Calculated properties

one-shot HSE06 on r²SCAN+rVV10 orbitals and geometries run on freestanding Hf0.5Zr0.5O2 membrane with (112) faces and 8 cation layers, derived from the tetragonal P42/nmc polymorph, planes indexed in a 3.6 × 3.6 × 5.2 Å lattice, alternating hafnium and zirconium planes, NH replacing oxygen at 1 site(s) per 37 Å² on each face (remark: not checked against measurements; it may have no barrier to the lower form; only metastable) finished: surface energy (mean of both faces, relative to the crystal and free NH3 and H2O at 0 K) = 1.99 J/m2, energy relative to the bulk monoclinic (P21/c) phase and free NH3 and H2O at 0 K = 694.2 meV per cation
r²SCAN+rVV10 run on freestanding HfO2 membrane with (010) faces and 6 cation layers, derived from the polar oIII polymorph (Pca2_1), c-axis polarization, 1 H2O added to each side of the slab, in-plane cell area 26 Å² (remark: this method missed its lab check) finished: surface energy (mean of both faces, relative to the crystal and free H2O at 0 K) = 1.03 J/m2, energy change from the bare film (per H2O taken up, negative if favorable) = -2.136 eV
r²SCAN on r²SCAN+rVV10 geometries run on slab model of the monoclinic ZrO2 (111) surface (P21/c, free-standing, 5 cation layers), each surface carrying 1 added HF per 49 Å² (remark: not checked against measurements) finished: surface energy (mean of both faces, relative to the crystal and free HF at 0 K) = 0.64 J/m2, energy relative to the bulk monoclinic (P21/c) phase and free HF at 0 K = 196.2 meV per cation, energy change from the bare film (per HF taken up, negative if favorable) = -2.172 eV